Computed values

NbW₃C₂N₂ [Pmm2, orthorhombic], -1% (001) biaxial strain; DFT-PBEsol; density of electronic states g(E) within roughly 0.2 eV on either side of the Fermi level 0.224 states/eV per atom; strain energy 6.027 meV per atom; average in-plane stress (tensile positive) -9.249 GPa
Ga₂InN₃ [P-3m1, trigonal], -1% [11-20] uniaxial strain; WC (remark: doubtful: the gap is so narrow that the bands may be crossed or inverted); computed minimum direct band gap 0.999 eV